According to transition-state theory on rev-vdW-DF2//r2SCAN+rVV10 (no better than guessing on published processes), the initial uptake of tricarbonyl(trimethylenemethane)ruthenium after the inhibitor (dimethylamino)trimethylsilane (100 Pa; a layer with a one-molecule gap in each cell wherever it stays) on clean (0001) surface of ruthenium in comparison with amorphous InGaZnO<sub>4</sub> bearing 6.9 OH per square nanometer (precursor gas at 10 Pa) (remark: this method missed its lab check on sticking probabilities; first steps on ideal surfaces, not a film's selectivity; one patch of a glass that a learned potential made; the limits are for a further step that takes 1 s or no time; the slab has a lower form; this approach missed its lab check on selectivity; uptake on InGaZnO4 is rough; uptake on Ru(0001) may be too high) has a lower limit of log10 of the uptake rate on Ru(0001) over that on InGaZnO4 (150 °C) of 24.3, a lower limit of log10 of the uptake rate on Ru(0001) over that on InGaZnO4 (250 °C) of 20.6, a lower limit of log10 of the uptake rate on Ru(0001) over that on InGaZnO4 (350 °C) of 18.0, a upper limit of log10 of the uptake rate on Ru(0001) over that on InGaZnO4 (150 °C) of 29.9, a upper limit of log10 of the uptake rate on Ru(0001) over that on InGaZnO4 (250 °C) of 25.1 and a upper limit of log10 of the uptake rate on Ru(0001) over that on InGaZnO4 (350 °C) of 21.7.